With r²SCAN+U, we obtain for Ruddlesden–Popper La4Co3O10 in P21/c a density of 7.04 g/cm³, an energy above competing phases of -2 meV/atom and a states at Fermi level of 0.07 per eV per atom.

With r²SCAN+rVV10, we obtain for BaSiZn in P63/mmc a density of 4.82 g/cm³, an energy above competing phases of -22 meV/atom, a cohesive energy of 3.38 eV/atom and a states at Fermi level of 0.22 per eV per atom.

With r²SCAN+rVV10, we obtain for F6Li2Na in C2/m a density of 2.53 g/cm³, an energy above competing phases of 39 meV/atom and a cohesive energy of 3.15 eV/atom.

Calculations on HMnO4Sn in Cc with r²SCAN+rVV10 yield a density of 5.78 g/cm³.

Calculations on Pt5Y in P63mc with r²SCAN yield a density of 16.79 g/cm³, a cohesive energy of 6.09 eV/atom and a states at Fermi level of 0.944 per eV per atom.

Calculations on CrLaOSe2 in C2/m with r²SCAN yield a density of 6.32 g/cm³, an energy above competing phases of 8 meV/atom, a cohesive energy of 5.22 eV/atom and a states at Fermi level of 0.07 per eV per atom.

With GGA-PBEsol, we obtain for TlTiWO5F in Ima2 a density of 6.43 g/cm³.

With r²SCAN, we obtain for Ta2N in P-31m a density of 15.67 g/cm³, an energy above competing phases of -111 meV/atom, a cohesive energy of 7.94 eV/atom and a states at Fermi level of 0.29 per eV per atom. In the lab, Ta2N (P63/mmc) shows a cohesive energy of 7.98 eV per atom (atomization enthalpy at 298 K, thermochemical cycle). In the lab, Ta2N (hexagonal, P63/mmc) shows a density of 15600 kg/m³, or 15.6 g/cm³.

With r²SCAN+rVV10, we obtain for Sr2Cr3As2O2 in I4/mmm a density of 5.67 g/cm³, a cohesive energy of 4.58 eV/atom and a states at Fermi level of 0.36 per eV per atom.

With r²SCAN+rVV10, we obtain for I6MgRbRh in Imma a density of 4.39 g/cm³, an energy above competing phases of 169 meV/atom and a cohesive energy of 2.70 eV/atom.

Calculations on Na3O4V in I-42m with r²SCAN yield a density of 2.59 g/cm³ and a cohesive energy of 4.73 eV/atom. In the lab, Na3O4V (cubic) shows a density of 2.722 g/cm³.

With r²SCAN, we obtain for CdCrO4Sc in P-4m2 a density of 5.33 g/cm³ and a cohesive energy of 5.46 eV/atom.

With r²SCAN+U, we obtain for Co2Cs2O5 in Cmcm a density of 3.87 g/cm³ and an energy above competing phases of 103 meV/atom.

With GGA-PBE, we obtain for Al2CsF7 in R-3m a density of 1.52 g/cm³, an energy above competing phases of 95 meV/atom and a cohesive energy of 4.89 eV/atom.

Calculations on NaO4Re in F-43m with GGA-PBE yield a density of 2.24 g/cm³ and a cohesive energy of 5.44 eV/atom. In experiments on NaO4Re (I41/a), the density is 5.39 g/cm³.

Calculations on CoNa2Se2 in Ibam with r²SCAN yield a density of 3.81 g/cm³, an energy above competing phases of -15 meV/atom and a cohesive energy of 3.29 eV/atom.